Ag₂F₅H₂ [Immm], (100) facet, film thickness 3.5 Å / PBEsol / density of states within about 0.2 eV of the Fermi energy: 0.357 states/eV per atom
O₈Pt₃Zn₂ [C2/m] / PBEsol (remark: doubtful) / electron effective mass m*: 1.06 mₑ
Pd2Au8Al [C2/m], (100) surface, 13.8 Å film / PET-MAD-S 1.6 (machine-learned potential) / surface energy γ: 1.24 J/m^2
hexagonal BiK₃ [P6₃/mmc], Bi-site S (S_Bi), site fraction 1/6 / r2SCAN (remark: doubtful) / M_tot per cell: 0.498 μB / highest spin magnetic moment among all atomic sites: 0.017 μB